Computed values

Within LC-ωPBE-D3(BJ)/SMD//B3LYP-D4 with no outer waters and a literature proton hydration energy, [MoO2(C2H3O2)(C2H4O2)(OH)(H2O)] = [MoO3(C2H3O2)(C2H4O2)]⁻ + H2O + H⁺ in water (ligand, in any protonation state: acetate) (remark: the same calculation in ωB97M-V/SMD missed its lab check; the method's mean absolute error on like measurements is 4.1 log units) is found to have a pKa (25 °C) of -0.1.